Simulation summary

r²SCAN gives a Ga atom (bonded to 5 O at 1.91 to 1.99 Å) in Ga2O3 (amorphous) (undefected host, quenched structure no. 8) (remark: such values missed their lab check; a learned potential made the glass) a quadrupole interaction constant C_Q of the ⁷¹Ga nucleus of 25.7 MHz and a quadrupolar asymmetry parameter ηQ of 0.18.
DD-PBE0 on HSE06 geometries predicts that C_O-W_Hf in monoclinic HfO2 (charge -2, spin 1, on the O site with 4 Hf at a mean 2.20 Å, about C1 symmetry, nucleus: O with 3 Hf at 2.10 to 2.23 Å and 1 W at 2.17 Å, 2.17 Å from the atom with the most spin) has a ¹⁷O hyperfine coupling (Axx + Ayy + Azz)/3 of -1.47 MHz, an anisotropic ¹⁷O hyperfine coupling constant b (A∥ = a + 2b) of -2.31 MHz, a CQ(¹⁷O) of -1.71 MHz and a spin density integrated over the atom's Voronoi cell of 0.053 electrons.
r2SCAN on PBEsol geometries predicts that randomly placed B atoms on Si sites in CoSi (P213) (6.2 per 100 lattice sites, or 12% of the Si sites, begun with parallel moments) (remark: this functional tends to overestimate metals' moments) has a density of states at the Fermi level of 0.28 states/(eV atom).
B3LYP-D4/C-PCM gives the second transition state in the aqueous oxidation of the Ge-Si bond of GeH(SiH3)(OH)-SiH3 (a cluster model of SiGe) by peracetic acid with HF (3 further explicit waters, etchant at 1 mol/L, its parts already together, multistep oxidation; at this point: Ge-O forms, Ge-Si breaks, O-O breaks and 3 H transfers) a Ge–Si(leaving group) distance of 2.482 Å, a magnitude of the imaginary vibrational frequency of 467 cm-1, an interatomic distance r(Ge-O) for the developing bond of 2.680 Å and an angle between the incoming and leaving groups at the reaction center of 41 degrees.
r²SCAN gives P_Al at the CSL interface between Al3Sc(111) and 3C-SiC(111) with Si termination of the 3C-SiC (substituting on the most open Al site, one solute atom per 1.16 nm², matched at 4:13 surface cells, rotated by 13.9°, SiC strained by 4.1% and 4.1%) (remark: not checked against measurements; an idealized interface, with no sites tried inside the SiC) a ΔE_seg from a substitutional site in bulk Al3Sc (negative = attractive) of -0.56 eV.
RPBE//rev-vdW-DF2 gives the dissociation of adsorbed Co(CO)3(NO) into adsorbed Co(CO)3 and NO on Si-terminated CoSi2(111) with 8.1 preadsorbed H atoms per nm² (1.12 nm² of surface per periodic cell) (remark: the layer rearranges into a lower form than its reference; counts from the reactant's rearranged layer; the top may be too high, as its layer is in a higher form than the reactant's; DFT didn't follow the whole path; the reactant is unbound in this method, so this means little) a forward barrier Ea,fwd, referenced to the adsorbed reactant of 1.23 eV.
HSE06 on r2SCAN geometries gives an O atom (bonded to 3 In and 1 Zn at 1.99 to 2.29 Å) in amorphous In-Zn-O with In:Zn = 1:1 (undefected host, quenched structure no. 5) (remark: such values missed their lab check; a learned potential made the glass) a NQCC C_Q for ¹⁷O of 3.00 MHz.
rev-vdW-DF2 gives scission of surface-bound CH3OH into surface-bound CH3 and OH on Ru(0001) predosed with O to 11.8 atoms/nm² (1.02 nm² of surface per periodic cell) (remark: not checked against measurements) an energy of reaction with all species adsorbed separately of 0.44 eV.
rev-vdW-DF2//r2SCAN+rVV10 predicts that β-Si3N4(0001) with 6.0 Si-H and 6.0 NH per nm² and adsorbed OH (coverage 0.67 per nm², reacted: its O on 1 Si, H came loose from the slab, and in the surface 1 Si-H bond opened) (remark: not checked against measurements; other products may be lower) has an adsorption energy with surface reaction, referenced to the gas-phase molecule (exothermic negative) of -1.82 eV.
r²SCAN gives Rh interstitial in a-Si2N2O (charge state -1, EF at midgap, averaged over the lowest-energy site of each cell) (remark: not checked against measurements; a learned potential made the glass) a solution energy with bulk rhodium as the reference state of 1.69 eV and a solution energy referenced to the isolated Rh atom of -3.72 eV.
LAK on r2SCAN geometries gives an H atom (of a hydroxyl; nearest O at 0.981 and 1.75 Å; its O has Ga at 2.00 Å (which has 5 O), In at 2.17 Å (6 O), In at 2.43 Å (5 O)) at an O vacancy holding two H (charge +2; as one H on metal and a hydroxyl; the missing O was bonded to 3 Ga; nearest metals Ga at 1.9 Å, Ga at 2.2 Å, Ga at 2.3 Å, In at 3.5 Å and Ga at 3.7 Å) in amorphous In-Ga oxide (In:Ga = 1:5) (remark: such values missed their lab check, which had only other elements; a learned potential made the glass) a ²H QCC (C_Q) of 0.235 MHz and a quadrupolar asymmetry parameter ηQ of 0.14.
r2SCAN ΔSCF gives an In atom (neighbours O at 2.04, 2.08, 2.32, 2.38 and 2.52 Å; H at 1.87 Å; nearest metal In at 3.09 Å; 1.87 Å from the defect) at interstitial H (charge -1; as H on metal; nearest metals In at 1.9 Å, In at 1.9 Å, In at 2.3 Å, In at 3.0 Å and Zn at 3.6 Å) in amorphous In-Zn-O with In:Zn = 5:1 (remark: not checked against measurements; a learned potential made the glass; usually not the lowest form at this charge; without the cell's charged background, about 0.2 eV higher per unit of positive charge) an In 3d binding energy relative to the average for indium in the defect-free film of -0.30 eV.
GGA-PBEsol gives the band of the torsion of OH bonded to Si (mixed with the bend of SiH bonded to two N and O; the lower in wavenumber of 2 such; one mode per cell) at the reacting site after the step Hf-O-H* + SiH(NMe2)3 → Hf-O-SiH(NMe2)2* + HNMe2 (earlier: HfCl4 binds at O-H and loses Cl as HCl, then H2O replaces the grafted group's Cl with OH, releasing HCl (three times)) on hydroxylated α-cristobalite SiO2(101) (single silanols, 4.9 OH/nm²) (cell covering 1.6 square nanometres) (remark: not checked against measurements; the product may have lower forms; rough, from few k-points) an in-plane IR intensity per cell (x + y) of 49 km/mol.
LAK on r2SCAN geometries gives a metal with a share of the trapped electrons at interstitial H (charge -1; with two electrons trapped on metals) in amorphous indium gallium zinc oxide with an atomic ratio of In:Ga:Zn = 1:1:2 (remark: such values missed their lab check, which had only other elements; a learned potential made the glass; most sites may ionize in a larger cell; some sites aren't minima in HSE06; most sites include a lasting rearrangement of the glass; most sites are probably less stable than at charge +1) a mean absolute ¹¹⁵In NQCC (C_Q) for the 5 sites with 5 O in the first coordination shell of 185 MHz.
r²SCAN gives zinc interstitial at the P-core Lomer edge dislocation in GaP (No. 216) (Burgers vector 1/2⟨110⟩, line along ⟨110⟩, glide plane (001), core structure: 5/7 ring, one defect per 15.4 Å of line) (remark: the crystal between the cell's cores is strongly sheared) a distance between Zn and its closest neighboring atom at the core, charge 0 of 2.30 Å, a Löwdin atomic charge of Zn at the dislocation core (defect charge state 0) of 1.25 e, a distance of the lowest-energy site from the dislocation core centre, charge state 0 of 3.9 Å and a percentage excess in Voronoi volume, in the pristine core, at its preferred site in charge state 0 of 11.2 %.
optB88-vdW//rev-vdW-DF2 gives the elementary step cyclo[C(O)CH2CH2CHCHCH2CH2CH]* + O* -> cyclo[C(O)CH2CH2CCHCH2CH2CH]* + OH* on the Pt(111) surface (remark: not checked against measurements) an energy of reaction with all species adsorbed separately of 0.06 eV.